Computed values

Compound & Symmetry & System & Functional & Remark & Result \\
\hline
amorphous InGaZnO4 & - & O atom (bonded to 1 In, 1 Ga and 1 Zn; 3.14 Å from the defect) at an O vacancy (charge 0; the missing O was bonded to 1 In, 1 Ga and 1 Zn; nearest metals Zn at 1.6 Å, Ga at 1.9 Å, In at 1.9 Å, Ga at 2.6 Å and Ga at 3.0 Å) & HSE06 on r2SCAN geometries & such values missed their lab check; a learned potential made the glass & quadrupole coupling C_Q of ¹⁷O 5.76 MHz \\
a-In–Ga–Zn–O with cation ratio In:Ga:Zn = 3:1:1 & - & Ga atom (bonded to 4 O; 2.89 Å from the defect) at interstitial H (charge -1; as a hydroxyl; nearest metals Zn at 2.3 Å, Zn at 2.4 Å, Ga at 2.5 Å, Ga at 2.6 Å and In at 2.6 Å) & r²SCAN & not checked against measurements; a learned potential made the glass; it may ionize in a larger cell; metals trap two of the electrons, and in HSE06 such forms are almost never as stable as charge +1; without the cell's charged background, about 0.2 eV higher per unit of positive charge; with the core hole its sign may differ & initial-state Ga 1s binding-energy shift (relative to its element's mean in the defect-free film) 0.09 eV; initial-state Ga 1s binding-energy shift (relative to the same atom without the defect) -0.06 eV \\
gaseous TeMeCl & - & name: chloro(methyl)tellurium & ωB97M-V//ωB97X-D3(BJ) & - & Te 5p share of the orbital emptied by vertical ionization 86 %; Cl 3p share of the orbital emptied by vertical ionization 11 %; root-mean-square radius of the orbital emptied by vertical ionization 1.7 Å \\
L12 scandium trialuminide & - & Co-on-Sc substitution (CoSc) & r²SCAN & not checked against measurements & slope of the formation energy with tensile strain under uniaxial stress along [100] (maximum over orientations) 49 meV/% \\
the reaction Mo((CH3)3CN)2(N(CH3)2)2(g) → Mo(s) + 2 CH3C(CH2)CH3(g) + 2 CH3NCH2(g) + 2 H2(g) + N2(g) & - & - & ωB97M-V with measured sublimation enthalpies & this method missed its lab check & reaction enthalpy at 298 K 1.66 eV \\
TaSi2 & P6222 & free-standing 0.48 nm diameter [2-1-10] nanowire, 6 atoms per repeat, as Ta2Si4 & PBEsol on rescaled r2SCAN geometries & not checked against measurements; partly reconstructed from the ideal cut & excess energy over the bulk crystal (0 K) 1.638 eV/atom; excess energy per nominal surface area (0 K) 2.19 J/m² \\
gaseous PS2 & - & name: phosphorus disulfide & ωB97M-V//ωB97X-D3(BJ) & spin-contaminated & S 3p share of the orbital emptied by vertical ionization 66 %; P 3p share of the orbital emptied by vertical ionization 16 %; P 3s share of the orbital emptied by vertical ionization 12 %; share of the orbital emptied by vertical ionization that lies outside the free atoms' occupied shells 5 %; root-mean-square radius of the orbital emptied by vertical ionization 1.9 Å \\
monoclinic zirconium dioxide & - & H-O pair (H$_{i}$–O$_{i}$), charge +1, at a 3-fold site of O, C1 symmetry, local vibrational mode: the 2nd highest of 3, shared by the defect's O and H & PBEsol at r2SCAN's lattice & its lab check passed, but had no case like this & harmonic wavenumber 886 cm-1 \\
the reaction SiI3CH3* → SiI2CH3* + I* on Si-terminated hexagonal MoSi2(10-11) & - & - & r2SCAN+rVV10//rev-vdW-DF2 & not checked against measurements; the surface itself rearranges & reaction energy (each species adsorbed separately) -1.50 eV \\
solid Mo(C8H10)(CO)3 (C8H10 has SMILES Cc1cccc(C)c1) & - & molecular solid, space group: P21/m, formula units per primitive cell: 2, packing: hypothetical, from the Cr analog & rev-vdW-DF2 & this method missed its lab check on differences between like compounds; this functional's sublimation energies depend on the pseudopotentials & static sublimation energy (no vibrations) 110.3 kJ/mol; sublimation enthalpy at 298 K 104.4 kJ/mol; energy to separate the crystal into unrelaxed molecules 113.7 kJ/mol; energy change of a free molecule on relaxing from its shape in the crystal -3.4 kJ/mol \\
Ti(NH$_{2}$)Cl$_{2}$* → TiCl$_{2}$* + NH$_{2}$* on N/Ti-terminated TiN(100) & - & - & harmonic transition-state theory on rev-vdW-DF2 & this method missed its lab check on barriers & log10 of the forward rate constant in s⁻¹ (200 °C) -1.7; log10 of the forward rate constant in s⁻¹ (300 °C) 0.8; log10 of the forward rate constant in s⁻¹ (400 °C) 2.6; log10 of the backward rate constant in s⁻¹ (300 °C, per site at unit coverages) 10.3 \\
intermediate structure in the gas-phase conversion of RhCl(CO) and SiH$_{4}$ into RhH(SiH$_{3}$)Cl(CO) by oxidative addition & - & triplet, with both the old and the new bonds, off the path & r2SCAN-D4//ωB97X-D3(BJ) & not checked against measurements & enthalpy at 298 K relative to the separated reactants -74.1 kJ/mol \\
Be-Si co-doped wurtzite GaN with 8.33% Be and 8.33% Si on the cation sites & - & σ = 0, single SQS configuration, Ga$_{40}$Be$_{4}$Si$_{4}$N$_{48}$ & HSE06 & not checked against measurements & electromechanical coupling kt² 1.0 % \\
gas-phase reaction GaH2(nPr) → GaH3 + propene & - & - & transition-state theory on CCSD(T)//PBE0-D3(BJ) & not checked against measurements & log10 of the high-pressure rate constant in s⁻¹ (200 °C) -1.4; log10 of the high-pressure rate constant in s⁻¹ (300 °C) 1.1; log10 of the high-pressure rate constant in s⁻¹ (400 °C) 2.8 \\
a-In-Ga-O (cation ratio In:Ga = 1:5) & - & O atom (bonded to 3 Ga; 2.56 Å from the defect) at an O vacancy (charge 0; the missing O was bonded to 3 Ga; nearest metals Ga at 1.4 Å, Ga at 1.5 Å, Ga at 2.3 Å, Ga at 2.7 Å and Ga at 3.4 Å) & r²SCAN & not checked against measurements; a learned potential made the glass; includes a lasting rearrangement of the glass; with the core hole its sign may differ & initial-state O 1s binding-energy shift (relative to its element's mean in the defect-free film) 0.18 eV; initial-state O 1s binding-energy shift (relative to the same atom without the defect) 0.32 eV \\
Si(100)-(2×1) with H-Si-Si-H surface dimers (one H per dimer atom) & - & tetrakis(dimethylamido)molybdenum adsorbed, in-plane cell area 1.18 nm² & transition-state theory on r2SCAN+rVV10 & not checked against measurements; an electron probably moves on adsorption & Arrhenius activation energy of molecular desorption (250 °C) 0.61 eV; log10 of the prefactor of molecular desorption in s⁻¹ (250 °C) 18.2; log10 of the rate constant of molecular desorption in s⁻¹ (150 °C) 11.0; log10 of the rate constant of molecular desorption in s⁻¹ (250 °C) 12.4 \\